{"formula": "K3ScPu2S6", "sg": "C2/m", "xc": "r²SCAN+rVV10", "electron mass parallel to the b-axis [mₑ]": 13}
{"formula": "C28H22Cl4N2Pt", "sg": "P-1", "xc": "r²SCAN+rVV10", "mean net atomic charge of N from Bader analysis [e]": -1.33, "mean net atomic charge of H from Bader analysis [e]": 0.07, "mean net atomic charge of Pt from Bader analysis [e]": 1.32, "mean net atomic charge of C from Bader analysis [e]": 0.06, "mean net atomic charge of Cl from Bader analysis [e]": -0.42}
{"formula": "Ag4Sb3Se8", "sg": "R-3m", "xc": "r²SCAN+rVV10", "enthalpy of formation [eV atom⁻¹]": -0.13}
{"formula": "YPd6Ga4", "sg": "P-6m2", "xc": "r2SCAN", "V/N [A^3/atom]": 16.2}
{"formula": "Ca2Ag6Sn", "sg": "C2/m", "xc": "r2SCAN", "reflectance at a wavelength of 450 nm [%]": 64, "reflectance at a wavelength of 550 nm [%]": 70, "reflectance at a wavelength of 633 nm [%]": 70, "reflectance at a wavelength of 650 nm [%]": 70}
{"formula": "CsTiSn2Cl8", "sg": "P-1", "xc": "HSE06", "size of the largest magnetic moment inside any titanium atomic sphere [μB]": 0.81}
{"formula": "La3Mg2Zn", "sg": "P4/mmm", "xc": "r2SCAN", "remark": "metallic, and in good metals electrons carry most of the heat", "bulk-to-shear modulus ratio": 1.91, "longitudinal sound velocity v_L [km s⁻¹]": 3.63, "sound velocity v_T (shear mode) [km s⁻¹]": 2.01, "v_m [km s⁻¹]": 2.24, "characteristic Debye temperature Θ [K]": 216, "amorphous limit of the lattice thermal conductivity [W/m·K]": 0.44}
{"formula": "CaNiRhAs2", "sg": "P4/nmm", "xc": "r2SCAN", "bulk modulus K [GPa]": 121}
{"formula": "Mn7(PO4)6", "sg": "P-1", "xc": "r²SCAN+U", "effective DOS N_v (T = 300 K) [cm⁻³]": 3.7e+20, "energy offset ΔE to the next same-spin valence band [eV]": 0.00, "depth of the opposite-spin valence-band top below the VBM [eV]": 0.23}
{"formula": "Gd2Zn2SbAsO2", "sg": "P4mm", "xc": "r2SCAN", "Weiss constant θ [K]": -28}
{"formula": "Zr8VSn2", "sg": "Immm", "xc": "r2SCAN", "mean net atomic charge of Zr from Bader analysis [e]": 0.53, "mean net atomic charge of V from Bader analysis [e]": -0.84, "mean net atomic charge of Sn from Bader analysis [e]": -1.69}
{"formula": "Ca4Ga3Si", "sg": "Pmm2", "xc": "r2SCAN", "Re(ε) at 633 nm": 6.6, "absorptive part ε_2 of the complex permittivity for 633 nm light": 17}
{"formula": "CdSnSbP", "sg": "Cc", "case": "119Sn Mössbauer spectrum", "xc": "r²SCAN+rVV10", "Sn isomer shift δ (vs. CaSnO3 or SnO2) [mm/s]": 1.82, "QS(Sn) [mm/s]": 0.10, "V_zz at the Sn nucleus [×10²¹ V/m²]": -1.14, "Sn quadrupolar asymmetry parameter η_Q": 0.53}
{"formula": "Yb2Si5N8", "sg": "Cc", "xc": "r2SCAN", "V/N [A^3/atom]": 12.0}
{"formula": "YTa2Ru3", "sg": "P4/mmm", "xc": "r2SCAN", "remark": "metallic, and in good metals electrons carry most of the heat", "κ_el at 300 K from the Wiedemann–Franz relation [W/m·K]": 13, "bulk-to-shear modulus ratio": 2.14, "longitudinal sound velocity v_L [km s⁻¹]": 4.99, "sound velocity v_T (shear mode) [km s⁻¹]": 2.68, "v_m [km s⁻¹]": 2.99, "characteristic Debye temperature Θ [K]": 345, "amorphous limit of the lattice thermal conductivity [W/m·K]": 0.86}
{"formula": "nickel gallium oxide", "sg": "Imma", "xc": "r²SCAN+U", "hole effective mass along [010] [mₑ]": 0.70, "a-axis hole mass m_h,a [mₑ]": 5.3, "effective mass of holes in the c direction [mₑ]": 19}